Simulation summary

With PBE+D2, we obtain for NbMoS4 [P-6m2] (-0.75% uniaxial strain along [11-20]) a density of states N(E) averaged over approximately E$_{F}$ ± 0.2 eV of 0.426 states/eV per atom.

With GGA-PBEsol, we obtain for a 2D sheet of NbSeTe a density of states N(E) averaged over approximately E$_{F}$ ± 0.2 eV of 0.903 states/eV per atom.

With GGA-PBEsol, we obtain for Sn$_{4}$Ge$_{3}$C [P$\bar{4}$3m] (under uniaxial strain of +2.4% in the [111] direction, other dimensions fixed) (remark: doubtful) a density of states N(E) averaged over approximately E$_{F}$ ± 0.2 eV of 0.131 states/eV per atom.

Calculations on ordered Ta$_{0.6}$Nb$_{0.4}$C [C2/m] (+1% strain applied along the [010] axis) with LDA yield a density of states N(E) averaged over approximately E$_{F}$ ± 0.2 eV of 0.326 states/eV per atom, an energy difference ΔE with respect to the unstrained lattice of 1.793 meV per atom and a longitudinal stress in uniaxial tension (+) or compression (−) of 5.259 GPa.

Calculations on HgSiF6 [P4/mmm] with PBE+D3(BJ) yield a density of states N(E) averaged over approximately E$_{F}$ ± 0.2 eV of 0.088 states/eV per atom.

Calculations on Li$_{3}$Al$_{2}$ [R$\bar{3}$m] with PW91 yield a density of states N(E) averaged over approximately E$_{F}$ ± 0.2 eV of 0.196 states/eV per atom.

Calculations on tetragonal CrB with vdW-DF-C09 yield a density of states N(E) averaged over approximately E$_{F}$ ± 0.2 eV of 0.527 states/eV per atom.

Calculations on SnSSe [P6$_{3}$mc] with PBE+D3(BJ) yield a density of states N(E) averaged over approximately E$_{F}$ ± 0.2 eV of 0.384 states/eV per atom.

Calculations on MgLa$_{2}$WO$_{6}$ [R$\bar{3}$] (+3.6% biaxial strain parallel to (11$\bar{2}$0)) with MS2 yield a density of states N(E) averaged over approximately E$_{F}$ ± 0.2 eV of 0.357 states/eV per atom.

Calculations on Hf$_{2}$SC [P6$_{3}$/mmc] (fixed Nb$_{2}$SC cell) with LDA yield a density of states N(E) averaged over approximately E$_{F}$ ± 0.2 eV of 0.160 states/eV per atom.

With LDA, we obtain for a 2D sheet of CoRhS$_{2}$Br$_{2}$ (fixed CoCrS$_{2}$Br$_{2}$ cell) a density of states N(E) averaged over approximately E$_{F}$ ± 0.2 eV of 0.248 states/eV per atom.

With GGA-PBE, we obtain for Hf3Ge2 [P4/mbm] (+3.6% uniaxial strain along [110]) a density of states N(E) averaged over approximately E$_{F}$ ± 0.2 eV of 0.700 states/eV per atom.